First-principles data

Formula & Symmetry & Case & Functional & Remark & Result \\
\hline
zircon-type ZrSiO₄ & - & fluorine substituting for oxygen next to nitrogen substituting for oxygen & HSE06 & F_O–N_O(+5) may not be converged; the host may rearrange around F_O–N_O(+5) & metastable transition level above valence band (+5/+4) 1.31 eV; metastable transition level below conduction band (+5/+4) 5.14 eV \\
hexagonal WC & P-6m2 & dilute Mn solute & r2SCAN & it replaces W; with a chemical potential of -0.35 eV for the replaced atom & heat of solution from its element 1.26 eV \\
In₂Ba₃O₆ & I4/mmm & magnesium substituting for indium & r²SCAN with HSE06 band edges & further charges may be stable & transition level above valence band (0/-1) 0.68 eV; transition level below conduction band (0/-1) 1.42 eV \\
β-Si₃N₄ & - & boron substituting for silicon next to oxygen substituting for nitrogen & HSE06 & the host may rearrange around O_N(-3); some electrons of O_N(-3) may be the host's own & binding energy (positive if they attract) (Fermi level at the conduction band's bottom) -1.54 eV \\
C5H4N2O5Pb & P21/c & (001) surface, ending in H (out of CHON) over CON (out of CHON), C3O, CO2N, H, PbH2O, PbH2O, H, CO2N, C3O, CHON, CHON and C3O, from the bulk band edges & r²SCAN+rVV10 & - & electron affinity 3.38 eV \\
LiRbGe & C2/m & - & r²SCAN+rVV10 & - & layer strain when freed 0.8 %; layer spacing in the crystal 11.81 Å; shortest contact between layers 5.40 Å \\
Ba₄B₂ON₄ & Cmce & cobalt substituting for barium, 8f lattice site located at 0, 0.19, 0.31 & r²SCAN with HSE06 band edges & - & emission width at 300 K (hole capture at charge -1) 0.63 eV \\
monoclinic HfO₂ & - & carbon substituting for oxygen next to tungsten substituting for hafnium & r2SCAN & the host may rearrange around C_O–W_Hf(+7); C_O–W_Hf(+7) may not be converged; C_O–W_Hf can rearrange into a lower defect & metastable transition level above valence band (+7/+6) 0.66 eV \\
GaYBa₂Te₅ & Cmc2₁ & missing yttrium atom & HSE06 & further charges may be stable & transition level above valence band (+1/-3) 0.82 eV; transition level below conduction band (+1/-3) 0.26 eV \\
Al₅As₃S₃ & Pmm2 & fluorine substituting for sulfur, Wyckoff site 1b, x = 0, y = 0.5, z = 0.81 & HSE06 & - & transition level above valence band (+1/-1) 2.05 eV; transition level below conduction band (+1/-1) 0.26 eV \\
Te₂SO₇ & Pmn2₁ & neutral missing oxygen atom, Wyckoff position 2a at (0, 0.68, 0.54), O-rich limit & r²SCAN+rVV10 & - & unrelaxed formation energy 2.98 eV; change of net moment 0.0 μB \\
2H-WSe₂ & P6₃/mmc & oxygen substituting for selenium next to rhenium substituting for tungsten & HSE06 & - & net spin moment (charge +1) 0 μB; net spin moment (charge 0) 1 μB; net spin moment (charge -1) 0 μB \\
(101) NiNb₄P surface & P4/mcc & outermost layer 2 Nb, subsurface NiP & r2SCAN & - & tensile surface stress averaged over directions 2.8 N/m \\
defect chalcopyrite Al₂HgSe₄ & - & missing aluminum atom, Wyckoff site 2b, x = 0, y = 0, z = 0.5 & HSE06 & further charges may be stable & transition level above valence band (-1/-2) 1.44 eV; transition level below conduction band (-1/-2) 0.97 eV; transition level above valence band (-2/-3) 1.75 eV; transition level below conduction band (-2/-3) 0.66 eV \\
(101̄0) alpha-SnPdYb surface & - & outermost layer a half-occupied layer of SnPdYb, subsurface Sn & r2SCAN & - & work function 3.77 eV \\
Sb₂O₃ & Pccn & fluorine substituting for oxygen, Wyckoff position 4c at (0.25, 0.25, 0.02) & HSE06 & - & transition level above valence band (+1/-1) 2.58 eV; transition level below conduction band (+1/-1) 0.62 eV \\